Simulation summary

According to MACE-MPA-0 (machine-learned potential), TiIrCoPt [F4̄3m] has a lowest optical phonon at the zone centre (negative if imaginary) of 101.4 cm⁻¹.
At the MACE-MPA-0 (machine-learned potential) level, V6CrGe [Pm-3] shows a lowest optical phonon at the zone centre (negative if imaginary) of 113.9 cm⁻¹.